Relaxed structures from a DFT study of these cases:
- MoCl5 adsorbed on a full inhibitor layer of butanal (bound by butanal + H* → C4H9O*; 3.0 per nm²) on hydroxylated monoclinic ZrO2(-111), with 4.5 bridging OH per nm²
- the reaction MoCl5 → MoCl4* + Cl* at a full inhibitor layer of butanal (bound by butanal + H* → C4H9O*; 3.0 per nm²) on hydroxylated monoclinic ZrO2(-111), with 4.5 bridging OH per nm²
- the reaction O-H* + MoCl5 → O-MoCl4* + HCl at a full inhibitor layer of butanal (bound by butanal + H* → C4H9O*; 3.0 per nm²) on hydroxylated monoclinic ZrO2(-111), with 4.5 bridging OH per nm²
- the reaction [C4H8O]H* + MoCl5 → [C4H8O]MoCl4* + HCl at a full inhibitor layer of butanal (bound by butanal + H* → C4H9O*; 3.0 per nm²) on hydroxylated monoclinic ZrO2(-111), with 4.5 bridging OH per nm²
- MoCl5 adsorbed on a full inhibitor layer of butanal (bound by butanal + H* → C4H9O*; 3.0 per nm²), less one molecule per cell, on hydroxylated monoclinic ZrO2(-111), with 4.5 bridging OH per nm²
- the reaction MoCl5 → MoCl4* + Cl* at a full inhibitor layer of butanal (bound by butanal + H* → C4H9O*; 3.0 per nm²), less one molecule per cell, on hydroxylated monoclinic ZrO2(-111), with 4.5 bridging OH per nm²
- the reaction [C4H8O]H* + MoCl5 → [C4H8O]MoCl4* + HCl at a full inhibitor layer of butanal (bound by butanal + H* → C4H9O*; 3.0 per nm²), less one molecule per cell, on hydroxylated monoclinic ZrO2(-111), with 4.5 bridging OH per nm²
- the reaction O-H* + MoCl5 → O-MoCl4* + HCl at a full inhibitor layer of butanal (bound by butanal + H* → C4H9O*; 3.0 per nm²), less one molecule per cell, on hydroxylated monoclinic ZrO2(-111), with 4.5 bridging OH per nm²

They can include metastable forms and reference structures, such as a clean host or a free molecule. Learned potentials proposed many of the starting structures, and made any amorphous part.

A slab (C12Cl5H36MoO81Zr36, net moment 1 μB), relaxed in r2SCAN+rVV10 with the first 45 atoms held:
171
Lattice="11.9703 0 0 -4.9808 11.1149 0 0 0 27.5" pbc="T T F"
H 0.136 2.003 6.001
H 6.455 5.707 6.001
H 0.808 9.414 6
H 7.439 2.711 6.131
H 1.79 6.416 6.131
H -3.862 10.115 6.135
O -0.314 2.757 6.399
O 6.005 6.461 6.4
O 0.357 10.167 6.4
O 7.946 3.331 6.665
O 2.297 7.037 6.664
O -3.355 10.739 6.665
O 10.665 0.424 7.316
O 5.014 4.129 7.315
O -0.636 7.834 7.316
O 4.149 0.677 7.63
O 8.146 0.699 7.563
Zr 9.684 2.355 7.648
O -1.501 4.382 7.631
O 2.496 4.404 7.561
Zr 4.033 6.059 7.648
O -3.155 8.109 7.562
O 4.819 8.087 7.63
Zr -1.617 9.764 7.647
Zr 3.741 2.632 8.046
Zr -1.91 6.337 8.046
Zr 4.411 10.042 8.046
Zr 6.226 0.108 8.101
Zr 0.575 3.813 8.1
Zr 6.894 7.518 8.101
O 1.751 2.014 8.175
O 8.07 5.719 8.178
O 2.42 9.424 8.178
Zr 0.501 0.4 8.405
Zr 6.821 4.106 8.405
Zr 1.17 7.811 8.405
O 5.89 2.14 8.743
O 0.24 5.845 8.743
O 6.559 9.55 8.743
O -0.659 2.231 9.026
O 5.661 5.936 9.027
O 0.01 9.641 9.027
O 8.57 3.07 9.241
O 2.919 6.775 9.241
O -2.731 10.48 9.241
O 3.786 3.026 9.986
O -1.845 6.718 9.984
O 4.474 10.438 9.985
O 6.674 0.183 10.309
O 1.034 3.885 10.321
O 7.348 7.599 10.304
O 0.252 0.328 10.54
O 6.558 4.021 10.534
O 0.916 7.722 10.547
Zr 5.533 2.041 10.867
Zr -0.08 5.732 10.852
Zr 6.22 9.447 10.859
O 4.24 0.459 11.041
O 4.913 7.881 11.037
O -1.392 4.161 11.057
Zr 6.054 6.034 11.142
Zr -0.268 2.337 11.164
Zr 8.615 3.543 11.244
Zr 0.409 9.744 11.151
Zr 2.967 7.25 11.268
Zr -2.678 10.939 11.255
O 9.761 1.74 11.434
O 4.1 5.444 11.425
O -1.551 9.134 11.418
Zr 8.431 0.163 11.578
Zr 2.794 3.877 11.611
Zr -2.878 7.573 11.568
O 8.136 5.567 11.84
O 1.798 1.854 11.903
O 2.482 9.28 11.872
O 7.311 1.989 12.044
O 1.651 5.69 12.105
O -3.998 9.405 12.07
O -1.119 6.59 12.443
O 4.496 2.905 12.451
O 5.237 10.356 12.455
O 6.154 6.548 13.137
O -0.168 2.814 13.245
O 0.483 10.217 13.157
O 8.979 3.651 13.445
O 3.302 7.357 13.45
O -2.339 11.041 13.477
O 8.117 0.079 13.682
O 2.452 3.765 13.75
O -3.205 7.459 13.676
Zr 1.588 1.738 13.996
O 6.54 3.903 14.017
Zr 7.843 5.468 13.973
Zr 2.192 9.181 14.016
O 0.897 7.583 14.236
Zr 7.668 2.071 14.309
O 0.267 0.228 14.369
Zr 2.088 5.807 14.418
Zr -1.081 6.988 14.377
Zr -3.571 9.454 14.372
Zr 5.238 10.748 14.423
Zr 4.559 3.321 14.461
O 5.711 1.472 14.551
Zr -1.344 3.603 14.69
Zr 5.053 7.323 14.667
O 6.431 8.897 14.668
Zr -0.581 10.998 14.729
O 0.131 5.159 14.802
O -1.48 8.968 14.813
O 9.786 1.659 14.89
O 4.143 5.338 14.853
O -2.367 5.451 15.107
O 3.975 9.197 15.061
O 3.284 1.735 15.162
O 6.725 6.175 15.696
O 1.142 10.072 15.684
O 0.592 2.611 16.009
O 7.566 2.575 16.256
H 5.884 4.667 16.343
O 2.401 6.726 16.306
H 7.159 6.659 16.407
O -3.44 9.75 16.397
O 5.559 3.76 16.548
H 1.01 9.523 16.463
O 4.556 7.432 16.875
H 4.246 8.356 16.867
O -1.428 10.794 16.921
H 3.128 0.528 17.13
H -1.749 8.821 17.072
C 6.67 3.043 17.175
C -2.378 9.701 17.241
H 10.006 1.008 17.28
H 5.455 1.32 17.314
H 3.787 5.615 17.341
C 3.366 6.622 17.269
Cl 5.464 10.887 17.3
Cl 10.064 3.247 17.427
H 0.557 8.011 17.582
Mo 0.49 3.165 17.652
H -3.039 7.088 17.723
H 7.165 3.789 17.816
H 2.806 9.176 17.883
H 7.759 0.649 17.991
C 6.047 1.932 18
Cl 2.751 3.2 18.09
Cl 0.252 5.345 18.165
H 7.265 8.824 18.446
C 0.845 8.54 18.495
H 0.437 9.554 18.464
C 7.057 1.055 18.725
H 5.356 2.387 18.715
C 2.986 7.146 18.651
C 2.36 8.543 18.663
C -2.804 9.784 18.691
C 8.712 7.264 18.781
H -3.269 10.758 18.868
C -3.796 8.671 19.034
H 6.523 0.196 19.14
H 2.317 6.429 19.128
H 7.992 6.506 19.096
H 3.912 7.142 19.233
H -2.329 7.082 19.329
H 0.361 8.019 19.325
H -1.915 9.716 19.325
Cl 0.18 1.784 19.431
H 8.362 2.625 19.495
H 2.612 9.04 19.604
C 7.801 1.761 19.852
H 7.89 8.768 20.085
H 8.516 1.088 20.332
H 7.104 2.11 20.618

A slab (C12Cl4H35MoO81Zr36, net moment 1 μB), relaxed in r2SCAN+rVV10 with the first 45 atoms held:
169
Lattice="11.9703 0 0 -4.9808 11.1149 0 0 0 27.5" pbc="T T F"
H 0.136 2.003 6.001
H 6.455 5.707 6.001
H 0.808 9.414 6
H 7.439 2.711 6.131
H 1.79 6.416 6.131
H -3.862 10.115 6.135
O -0.314 2.757 6.399
O 6.005 6.461 6.4
O 0.357 10.167 6.4
O 7.946 3.331 6.665
O 2.297 7.037 6.664
O -3.355 10.739 6.665
O 10.665 0.424 7.316
O 5.014 4.129 7.315
O -0.636 7.834 7.316
O 4.149 0.677 7.63
O 8.146 0.699 7.563
Zr 9.684 2.355 7.648
O -1.501 4.382 7.631
O 2.496 4.404 7.561
Zr 4.033 6.059 7.648
O -3.155 8.109 7.562
O 4.819 8.087 7.63
Zr -1.617 9.764 7.647
Zr 3.741 2.632 8.046
Zr -1.91 6.337 8.046
Zr 4.411 10.042 8.046
Zr 6.226 0.108 8.101
Zr 0.575 3.813 8.1
Zr 6.894 7.518 8.101
O 1.751 2.014 8.175
O 8.07 5.719 8.178
O 2.42 9.424 8.178
Zr 0.501 0.4 8.405
Zr 6.821 4.106 8.405
Zr 1.17 7.811 8.405
O 5.89 2.14 8.743
O 0.24 5.845 8.743
O 6.559 9.55 8.743
O -0.659 2.231 9.026
O 5.661 5.936 9.027
O 0.01 9.641 9.027
O 8.57 3.07 9.241
O 2.919 6.775 9.241
O -2.731 10.48 9.241
O 3.786 3.024 9.986
O -1.848 6.711 9.982
O 4.47 10.431 9.988
O 6.674 0.179 10.31
O 1.033 3.882 10.322
O 7.344 7.597 10.301
O 0.249 0.327 10.537
O 6.556 4.019 10.535
O 0.92 7.724 10.546
Zr -0.077 5.73 10.848
Zr 5.535 2.039 10.868
Zr 6.221 9.446 10.854
O 4.243 0.457 11.047
O -1.388 4.161 11.077
Zr 6.053 6.031 11.144
O 4.913 7.884 11.054
Zr -0.268 2.334 11.169
Zr 8.613 3.539 11.247
Zr 0.408 9.742 11.158
Zr 2.966 7.249 11.273
Zr -2.678 10.939 11.251
O 9.756 1.738 11.422
O 4.098 5.445 11.425
O -1.553 9.136 11.41
Zr 8.426 0.166 11.577
Zr 2.795 3.873 11.61
Zr -2.879 7.575 11.561
O 8.134 5.562 11.841
O 1.799 1.849 11.898
O 2.485 9.276 11.884
O 7.31 1.986 12.046
O 1.656 5.693 12.099
O -4.002 9.407 12.061
O 4.499 2.902 12.448
O -1.107 6.615 12.423
O 5.25 10.384 12.457
O 6.139 6.529 13.141
O 0.486 10.207 13.166
O -0.18 2.756 13.255
O 8.978 3.636 13.453
O 3.3 7.373 13.492
O -2.357 11.035 13.474
O 8.123 0.074 13.683
O 2.445 3.745 13.742
O -3.217 7.452 13.655
Zr 1.593 1.726 13.996
O 6.54 3.89 14.03
Zr 7.831 5.463 13.973
Zr 2.193 9.191 14.035
Zr 7.674 2.063 14.332
O 0.913 7.583 14.299
Zr 2.078 5.774 14.424
Zr -1.082 6.986 14.356
Zr -3.576 9.433 14.365
Zr 5.242 10.749 14.411
O 0.285 0.221 14.49
Zr 4.563 3.305 14.459
O 5.72 1.452 14.556
O 6.407 8.896 14.611
Zr -1.349 3.607 14.697
O 0.102 5.149 14.724
Zr 5.057 7.318 14.682
Zr -0.595 10.98 14.743
O 4.148 5.321 14.825
O -1.477 8.97 14.75
O 9.796 1.639 14.935
O -2.378 5.469 15.084
O 3.975 9.23 15.142
O 3.291 1.715 15.164
O 6.726 6.198 15.703
O 1.123 10.057 15.71
O 0.678 2.712 15.993
O 7.566 2.596 16.263
H 5.854 4.635 16.383
O 2.277 6.392 16.397
H 7.198 6.704 16.375
O -3.493 9.416 16.403
H 0.949 9.484 16.465
O 5.527 3.727 16.569
O 4.385 7.296 16.841
H 4.027 8.202 16.868
O -1.527 10.583 16.866
H -1.73 8.584 17.001
H 5.398 1.284 17.211
C 6.644 2.992 17.183
C -2.397 9.428 17.206
H 3.064 0.268 17.27
C 3.291 6.396 17.306
Cl 10.149 3.598 17.372
H 3.8 5.428 17.376
H 0.532 7.662 17.454
H -2.952 6.768 17.629
Mo 0.332 2.622 17.678
H 7.698 0.503 17.755
C 6.021 1.826 17.928
H 7.107 3.711 17.877
H 2.669 8.958 17.976
Cl 11.324 0.643 18.194
C 0.71 8.168 18.408
H 0.241 9.155 18.393
C 7.039 0.877 18.546
Cl 2.41 1.918 18.456
H 7.319 8.436 18.466
H 5.355 2.231 18.696
C 2.911 6.91 18.687
C 8.828 6.91 18.698
C 2.204 8.266 18.693
C -2.778 9.452 18.674
H 6.498 0.01 18.937
H -3.28 10.395 18.899
H 8.141 6.119 19.011
C -3.714 8.289 19.013
Cl 0.568 4.336 19.185
H 2.277 6.165 19.166
H -2.193 6.737 19.211
H 0.207 7.578 19.177
H 8.484 2.322 19.286
H 3.837 6.959 19.265
H -1.868 9.403 19.28
C 7.865 1.505 19.661
H 2.352 8.738 19.668
H 8.535 0.773 20.115
H 8.009 8.345 20.077
H 7.221 1.904 20.45

A slab (C12H36O81Zr36), relaxed in r2SCAN+rVV10 with the first 45 atoms held:
165
Lattice="11.9703 0 0 -4.9808 11.1149 0 0 0 27.5" pbc="T T F"
H 0.136 2.003 6.001
H 6.455 5.707 6.001
H 0.808 9.414 6
H 7.439 2.711 6.131
H 1.79 6.416 6.131
H -3.862 10.115 6.135
O -0.314 2.757 6.399
O 6.005 6.461 6.4
O 0.357 10.167 6.4
O 7.946 3.331 6.665
O 2.297 7.037 6.664
O -3.355 10.739 6.665
O 10.665 0.424 7.316
O 5.014 4.129 7.315
O -0.636 7.834 7.316
O 4.149 0.677 7.63
O 8.146 0.699 7.563
Zr 9.684 2.355 7.648
O -1.501 4.382 7.631
O 2.496 4.404 7.561
Zr 4.033 6.059 7.648
O -3.155 8.109 7.562
O 4.819 8.087 7.63
Zr -1.617 9.764 7.647
Zr 3.741 2.632 8.046
Zr -1.91 6.337 8.046
Zr 4.411 10.042 8.046
Zr 6.226 0.108 8.101
Zr 0.575 3.813 8.1
Zr 6.894 7.518 8.101
O 1.751 2.014 8.175
O 8.07 5.719 8.178
O 2.42 9.424 8.178
Zr 0.501 0.4 8.405
Zr 6.821 4.106 8.405
Zr 1.17 7.811 8.405
O 5.89 2.14 8.743
O 0.24 5.845 8.743
O 6.559 9.55 8.743
O -0.659 2.231 9.026
O 5.661 5.936 9.027
O 0.01 9.641 9.027
O 8.57 3.07 9.241
O 2.919 6.775 9.241
O -2.731 10.48 9.241
O 3.795 3.031 9.985
O -1.844 6.742 9.981
O 4.476 10.444 9.982
O 6.672 0.185 10.306
O 1.039 3.893 10.311
O 7.351 7.6 10.309
O 0.25 0.32 10.539
O 6.562 4.026 10.54
O 0.915 7.726 10.544
Zr -0.09 5.734 10.848
Zr 5.54 2.043 10.869
Zr 6.228 9.444 10.85
O 4.239 0.46 11.03
O -1.405 4.168 10.999
O 4.916 7.878 11.019
Zr -0.264 2.334 11.134
Zr 6.051 6.036 11.159
Zr 0.405 9.743 11.154
Zr 8.619 3.549 11.255
Zr 2.971 7.263 11.261
Zr -2.679 10.955 11.269
O 9.765 1.736 11.447
O 4.104 5.446 11.447
O -1.548 9.141 11.453
Zr 8.42 0.169 11.567
Zr 2.792 3.866 11.599
Zr -2.879 7.575 11.574
O 1.794 1.862 11.898
O 8.132 5.575 11.861
O 2.477 9.291 11.868
O 7.309 1.988 12.051
O 1.659 5.701 12.089
O -3.999 9.408 12.085
O -1.147 6.57 12.437
O 5.205 10.318 12.442
O 4.5 2.887 12.457
O -0.157 2.917 13.14
O 6.157 6.577 13.163
O 0.501 10.263 13.16
O 8.996 3.643 13.444
O 3.339 7.398 13.448
O -2.324 11.064 13.495
O 8.128 0.093 13.684
O 2.462 3.786 13.725
O -3.191 7.475 13.699
Zr 1.56 1.796 14.037
O 6.543 3.923 13.998
Zr 7.872 5.462 13.996
Zr 2.207 9.195 14.024
O 0.877 7.627 14.096
O 0.232 0.235 14.218
Zr 7.712 2.1 14.325
Zr 2.078 5.823 14.33
Zr -1.084 7.01 14.37
Zr -3.565 9.493 14.365
Zr 5.238 10.757 14.374
Zr 4.579 3.343 14.456
O 5.763 1.49 14.64
Zr -1.231 3.599 14.663
Zr 5.059 7.329 14.703
O 6.448 8.921 14.74
Zr -0.567 11.018 14.72
O 0.145 5.228 14.757
O 4.128 5.356 14.876
O -1.508 8.983 14.915
O 9.803 1.644 14.958
O -2.335 5.438 15.135
O 3.994 9.228 15.122
O 3.306 1.781 15.159
O 0.384 2.603 15.743
O 6.722 6.186 15.722
O 1.122 10.014 15.71
H 0.082 1.832 16.237
O 7.701 2.795 16.237
O 2.282 6.827 16.17
O -3.462 10.179 16.327
H 5.84 4.692 16.376
H 7.182 6.662 16.419
H 0.912 9.34 16.365
O 5.57 3.766 16.57
H 3.263 0.777 16.898
H 4.12 8.325 16.895
O -1.365 10.983 16.928
O 4.396 7.391 16.959
H 5.723 1.268 17.234
C 6.754 3.124 17.162
C 3.141 6.642 17.21
H 3.497 5.608 17.3
H -2.011 9.113 17.316
C -2.498 10.099 17.277
H 8.065 0.788 17.791
C 6.256 1.917 17.932
H 7.165 3.88 17.852
H 0.532 6.62 18.035
H 2.384 8.229 18.408
C 2.55 7.149 18.512
H 1.608 0.426 18.58
C 7.387 1.129 18.578
C -3.016 10.504 18.645
H 5.538 2.256 18.688
H 1.281 10.405 18.734
H -3.898 9.887 18.849
H 1.392 5.383 18.921
C 1.235 6.465 18.859
H 7.975 1.787 19.229
H 3.28 7.009 19.315
C 1.887 11.054 19.372
H -1.114 10.96 19.525
H -1.648 9.314 19.789
C -1.993 10.354 19.76
H 2.703 10.457 19.787
H 0.49 8.065 20.115
H 6.235 0.26 20.204
C 0.647 6.984 20.163
H -0.313 6.516 20.386
H 1.317 6.789 21.004
H 2.121 0.679 21.129
C -2.546 10.748 21.123
H -3.416 10.141 21.386
H -1.799 10.619 21.908

A slab (C12Cl5H36MoO81Zr36, net moment 1 μB), relaxed in r2SCAN+rVV10 with the first 45 atoms held:
171
Lattice="11.9703 0 0 -4.9808 11.1149 0 0 0 27.5" pbc="T T F"
H 0.136 2.003 6.001
H 6.455 5.707 6.001
H 0.808 9.414 6
H 7.439 2.711 6.131
H 1.79 6.416 6.131
H -3.862 10.115 6.135
O -0.314 2.757 6.399
O 6.005 6.461 6.4
O 0.357 10.167 6.4
O 7.946 3.331 6.665
O 2.297 7.037 6.664
O -3.355 10.739 6.665
O 10.665 0.424 7.316
O 5.014 4.129 7.315
O -0.636 7.834 7.316
O 4.149 0.677 7.63
O 8.146 0.699 7.563
Zr 9.684 2.355 7.648
O -1.501 4.382 7.631
O 2.496 4.404 7.561
Zr 4.033 6.059 7.648
O -3.155 8.109 7.562
O 4.819 8.087 7.63
Zr -1.617 9.764 7.647
Zr 3.741 2.632 8.046
Zr -1.91 6.337 8.046
Zr 4.411 10.042 8.046
Zr 6.226 0.108 8.101
Zr 0.575 3.813 8.1
Zr 6.894 7.518 8.101
O 1.751 2.014 8.175
O 8.07 5.719 8.178
O 2.42 9.424 8.178
Zr 0.501 0.4 8.405
Zr 6.821 4.106 8.405
Zr 1.17 7.811 8.405
O 5.89 2.14 8.743
O 0.24 5.845 8.743
O 6.559 9.55 8.743
O -0.659 2.231 9.026
O 5.661 5.936 9.027
O 0.01 9.641 9.027
O 8.57 3.07 9.241
O 2.919 6.775 9.241
O -2.731 10.48 9.241
O 3.798 3.039 9.98
O -1.837 6.731 9.984
O 4.474 10.453 9.986
O 6.68 0.18 10.311
O 1.043 3.907 10.312
O 7.343 7.613 10.314
O 0.247 0.322 10.543
O 6.56 4.021 10.539
O 0.917 7.723 10.543
Zr 5.554 2.04 10.866
Zr -0.092 5.736 10.851
Zr 6.203 9.459 10.88
O 4.246 0.468 11.017
O -1.405 4.174 11
O 4.906 7.869 10.989
Zr -0.253 2.332 11.149
Zr 6.049 6.037 11.143
Zr 0.393 9.753 11.142
Zr 8.623 3.545 11.25
Zr 2.981 7.269 11.261
Zr -2.68 10.982 11.265
O -1.56 9.149 11.419
O 9.781 1.728 11.467
O 4.097 5.454 11.468
Zr 8.448 0.146 11.599
Zr 2.792 3.846 11.595
Zr -2.874 7.584 11.558
O 8.125 5.589 11.823
O 1.805 1.879 11.9
O 2.437 9.289 11.878
O 7.324 1.968 12.054
O 1.66 5.716 12.123
O -3.995 9.412 12.089
O 4.504 2.896 12.434
O -1.101 6.617 12.457
O 5.136 10.228 12.477
O -0.102 2.983 13.12
O 6.144 6.594 13.158
O 0.431 10.184 13.186
O 8.984 3.695 13.405
O -2.31 11.077 13.423
O 3.333 7.443 13.49
O 2.485 3.791 13.734
O -3.199 7.478 13.663
O 8.132 0.051 13.755
O 0.152 0.263 13.934
O 6.538 3.926 13.959
Zr 7.89 5.467 13.959
Zr 2.122 9.223 14.006
Zr 1.549 1.762 14.096
Zr 7.69 2.115 14.307
Zr 2.094 5.801 14.271
Zr -3.6 9.519 14.27
Zr 4.584 3.341 14.439
Zr -1.108 7.028 14.404
O 0.912 7.616 14.351
Zr 5.268 10.865 14.477
O 5.734 1.482 14.569
Zr -1.226 3.63 14.609
O 0.164 5.232 14.748
Zr 5.142 7.282 14.746
O 6.45 8.957 14.74
O 9.793 1.745 14.776
Zr -0.649 11.041 14.762
O -1.595 8.982 14.947
O 4.085 5.425 14.955
O 3.338 1.807 15.118
O -2.323 5.458 15.116
O 3.862 9.063 15.311
O 6.777 6.156 15.635
O 0.318 2.572 15.728
O 1.128 10.102 15.701
O -3.269 10.878 15.897
O 7.656 2.737 16.229
H 3.956 9.389 16.225
H 0.001 1.839 16.28
H 5.728 4.641 16.411
O 5.514 3.695 16.512
O 2.011 6.303 16.522
H 7.197 6.356 16.492
H 0.952 9.562 16.478
O -1.204 10.835 16.982
Cl 5.391 10.968 17.02
C 6.695 3.067 17.145
O 5.126 7.549 17.121
C -2.697 10.736 17.129
H 5.961 1.083 17.189
H 0.912 4.766 17.205
C 1.303 5.783 17.381
H -0.494 7.723 17.35
H 4.075 0.491 17.487
H -2.845 9.726 17.529
H 2.061 1.661 17.659
H 7.074 3.833 17.83
C 6.189 1.868 17.918
H -1.255 6.26 17.984
C 1.834 0.684 18.106
H 0.745 0.6 18.173
C -0.57 7.076 18.237
H 8.101 1.009 18.392
H 5.272 2.171 18.44
Cl 7.614 6.318 18.577
C 0.838 6.513 18.571
H 1.525 7.325 18.81
Mo 5.489 7.417 18.772
C 7.206 1.345 18.922
H 1.346 10.488 19.12
H -2.134 8.229 19.19
H 0.755 5.837 19.427
C -1.122 7.883 19.405
C 2.437 0.568 19.501
H 3.532 0.607 19.459
Cl 4.66 5.398 19.518
H 7.514 2.166 19.579
H -0.491 8.75 19.613
Cl 3.646 8.447 19.736
Cl 6.741 9.112 19.716
C 6.631 0.211 19.757
H -2.796 10.705 19.922
H 2.214 2.66 20.03
H 5.753 0.541 20.32
H -1.17 7.271 20.308
C 1.936 1.676 20.419
H 0.848 1.643 20.505
H 2.381 10.941 20.468
H 2.356 1.586 21.421

A slab (C12Cl4H35MoO81Zr36, net moment 1 μB), relaxed in r2SCAN+rVV10 with the first 45 atoms held:
169
Lattice="11.9703 0 0 -4.9808 11.1149 0 0 0 27.5" pbc="T T F"
H 0.136 2.003 6.001
H 6.455 5.707 6.001
H 0.808 9.414 6
H 7.439 2.711 6.131
H 1.79 6.416 6.131
H -3.862 10.115 6.135
O -0.314 2.757 6.399
O 6.005 6.461 6.4
O 0.357 10.167 6.4
O 7.946 3.331 6.665
O 2.297 7.037 6.664
O -3.355 10.739 6.665
O 10.665 0.424 7.316
O 5.014 4.129 7.315
O -0.636 7.834 7.316
O 4.149 0.677 7.63
O 8.146 0.699 7.563
Zr 9.684 2.355 7.648
O -1.501 4.382 7.631
O 2.496 4.404 7.561
Zr 4.033 6.059 7.648
O -3.155 8.109 7.562
O 4.819 8.087 7.63
Zr -1.617 9.764 7.647
Zr 3.741 2.632 8.046
Zr -1.91 6.337 8.046
Zr 4.411 10.042 8.046
Zr 6.226 0.108 8.101
Zr 0.575 3.813 8.1
Zr 6.894 7.518 8.101
O 1.751 2.014 8.175
O 8.07 5.719 8.178
O 2.42 9.424 8.178
Zr 0.501 0.4 8.405
Zr 6.821 4.106 8.405
Zr 1.17 7.811 8.405
O 5.89 2.14 8.743
O 0.24 5.845 8.743
O 6.559 9.55 8.743
O -0.659 2.231 9.026
O 5.661 5.936 9.027
O 0.01 9.641 9.027
O 8.57 3.07 9.241
O 2.919 6.775 9.241
O -2.731 10.48 9.241
O 3.798 3.028 9.979
O -1.851 6.725 9.989
O 4.478 10.443 9.986
O 6.678 0.184 10.312
O 1.032 3.894 10.306
O 7.35 7.606 10.317
O 0.247 0.316 10.542
O 6.565 4.027 10.538
O 0.916 7.725 10.543
Zr -0.105 5.737 10.848
Zr 5.551 2.039 10.867
Zr 6.219 9.451 10.869
O 4.246 0.465 11.032
O -1.405 4.172 11.032
O 4.91 7.875 11.005
Zr -0.259 2.328 11.145
Zr 6.052 6.035 11.146
Zr 0.401 9.748 11.15
Zr 8.617 3.545 11.26
Zr 2.976 7.264 11.252
Zr -2.68 10.964 11.27
O 9.766 1.734 11.445
O 4.099 5.445 11.447
O -1.558 9.147 11.418
Zr 8.435 0.162 11.586
Zr 2.79 3.847 11.579
Zr -2.875 7.585 11.586
O 1.797 1.867 11.894
O 8.132 5.579 11.866
O 2.466 9.286 11.871
O 7.312 1.987 12.059
O 1.647 5.693 12.091
O -3.997 9.408 12.105
O 4.508 2.903 12.437
O -1.101 6.641 12.456
O 5.183 10.281 12.47
O -0.157 2.878 13.148
O 6.148 6.607 13.146
O 0.457 10.189 13.177
O 8.982 3.651 13.448
O 3.293 7.356 13.433
O -2.312 11.071 13.453
O 8.126 0.09 13.7
O 2.465 3.769 13.703
O -3.192 7.475 13.702
O 6.534 3.948 13.996
Zr 7.878 5.474 14.001
Zr 2.193 9.193 14.018
O 0.183 0.221 14.096
Zr 1.546 1.753 14.066
Zr 2.052 5.769 14.248
Zr 7.691 2.104 14.338
Zr 4.57 3.347 14.434
Zr -1.095 7.011 14.412
O 0.929 7.587 14.354
Zr -3.575 9.522 14.353
Zr 5.219 10.755 14.441
O 5.731 1.515 14.588
O 0.113 5.184 14.639
Zr -1.244 3.578 14.652
Zr 5.064 7.322 14.672
Zr -0.591 11.021 14.738
O 6.472 8.928 14.806
O 9.783 1.656 14.936
O 4.045 5.409 14.939
O -1.555 8.984 14.958
O 3.324 1.809 15.129
O 3.973 9.138 15.075
O -2.336 5.443 15.151
O 1.163 10.095 15.639
O 0.382 2.599 15.747
O 6.706 6.186 15.697
O -3.268 10.723 16.085
H 0.156 1.852 16.318
O 7.649 2.769 16.258
H 5.766 4.735 16.318
H 7.134 6.671 16.418
O 5.532 3.804 16.532
O 1.804 6.034 16.522
H 1.393 9.969 16.567
H 3.749 0.945 17.02
O 4.632 7.347 17.017
O -1.127 11.095 16.967
C 6.751 3.253 17.163
C -2.502 10.56 17.202
H 3.293 5.011 17.408
H -2.299 9.507 17.428
Cl 5.365 10.791 17.403
C 2.347 5.569 17.515
H 5.926 1.339 17.62
H 7.189 4.114 17.692
H 1.898 1.256 18.147
Mo 4.919 8.588 18.124
C 6.297 2.213 18.166
Cl 7.261 8.256 18.23
H -0.293 5.789 18.261
C 1.921 0.185 18.4
H 0.459 7.365 18.399
Cl 2.693 9.293 18.444
H -4.099 10.987 18.517
H 8.149 1.205 18.577
H 5.462 2.638 18.734
C 1.761 5.734 18.862
C 0.387 6.386 18.878
C 7.41 1.798 19.121
H 1.759 4.742 19.336
H 7.931 2.696 19.475
H 2.493 6.309 19.451
H 3.737 0.243 19.562
C -2.29 11.062 19.691
H -2.283 9.987 19.902
H 6.31 0.144 19.992
C 6.876 1.02 20.316
C -0.162 6.531 20.289
H -1.155 6.982 20.278
Cl 4.835 7.794 20.266
H 2.084 1.775 20.689
H -0.247 5.56 20.782
C 2.081 0.697 20.868
H 6.211 1.643 20.921
H 0.488 7.162 20.898
H 1.044 0.392 21.031
H 7.685 0.667 20.958
H 2.633 0.513 21.79
